Simulation summary

[r2SCAN+rVV10] Al-doped polar orthorhombic HfO2 (Pca2₁) with Al on 6.25% of cation sites and charge-compensating vacancies on 1.56% of O sites, Hf30Al2O63 SQS supercell, one configuration, matched to the polar phase's (001) plane at +3% biaxial strain, own lowest-energy orientation: mean Bader charge on Al atoms = 2.59 e, mean Bader charge on Hf atoms = 2.73 e, mean Bader charge on O atoms = -1.38 e
[r2SCAN+rVV10] AlN (wurtzite), Sc content 33.3% of cation sites, (0001) film, in-plane biaxial strain -2%, a single quasi-random Al32Sc16N48 configuration: mean Bader charge on Al atoms = 2.50 e, mean Bader charge on Sc atoms = 1.87 e, mean Bader charge on N atoms = -2.29 e
[r²SCAN] random wurtzite Ga0.5Al0.5N alloy: mean Bader charge of Al = 2.50 e, mean Bader charge of Ga = 1.66 e, mean Bader charge of N = -2.08 e
[r2SCAN+rVV10] Al-doped polar orthorhombic Hf0.5Zr0.5O2 (Pca2₁) with Al on 6.25% of cation sites and charge-compensating vacancies on 1.56% of O sites, Hf15Zr15Al2O63 SQS supercell, one configuration, matched to the polar phase's (001) plane at -3% biaxial strain, own lowest-energy orientation: mean Bader charge on Al atoms = 2.59 e, mean Bader charge on Hf atoms = 2.72 e, mean Bader charge on Zr atoms = 2.68 e, mean Bader charge on O atoms = -1.37 e
[r2SCAN+rVV10] tetragonal P42/nmc HfO2 with Al and Nb substituting 6.25% and 6.25% of the cations, respectively, relaxed lattice parameters and positions (zero stress), one Hf28Al2Nb2O64 SQS, no configurational averaging (remark: the tetragonal cell is distorted, and is tetragonal only on average): mean Bader charge on Al atoms = 2.59 e, mean Bader charge on Hf atoms = 2.73 e, mean Bader charge on Nb atoms = 2.88 e, mean Bader charge on O atoms = -1.37 e
[r2SCAN+rVV10] In-doped wurtzite AlN with In on 16.7% of cation sites, filling adjacent (0001) planes one after another, variable-cell relaxation to zero stress, Al40In8N48 supercell: mean Bader charge on Al atoms = 2.50 e, mean Bader charge on In atoms = 1.54 e, mean Bader charge on N atoms = -2.34 e
[r2SCAN+rVV10] AlN:Hf with compensating cation vacancies, layered hexagonal with the layers fixed flat, cation-site fractions 18.8% Hf and 6.25% vacant, relaxed lattice parameters and positions (zero stress), one Al36Hf9N48 SQS, no configurational averaging: mean Bader charge on Al atoms = 2.52 e, mean Bader charge on Hf atoms = 2.37 e, mean Bader charge on N atoms = -2.33 e
[r2SCAN+rVV10] Si-substituted Al0.75Sc0.25N in the rocksalt structure (cation-site occupancy: 12.5% Si, 4.17% compensating vacancies), relaxed lattice parameters and positions (zero stress), one Al28Sc12Si6N48 SQS, no configurational averaging: mean Bader charge on Al atoms = 2.53 e, mean Bader charge on Sc atoms = 1.90 e, mean Bader charge on Si atoms = 3.10 e, mean Bader charge on N atoms = -2.34 e
[r2SCAN+rVV10] wurtzite Al0.75Sc0.25N with Ti on 18.8% of the cation sites and compensating vacancies on 6.25% of the cation sites, stress-free, one quasi-random Al24Sc12Ti9N48 cell: mean Bader charge on Al atoms = 2.50 e, mean Bader charge on Ti atoms = 2.05 e, mean Bader charge on Sc atoms = 1.90 e, mean Bader charge on N atoms = -2.11 e
[r2SCAN+rVV10] wurtzite Al0.67Sc0.33N with La on 4.17% of the cation sites, stress-free, one quasi-random Al30Sc16La2N48 cell: mean Bader charge on Al atoms = 2.49 e, mean Bader charge on Sc atoms = 1.88 e, mean Bader charge on La atoms = 1.79 e, mean Bader charge on N atoms = -2.26 e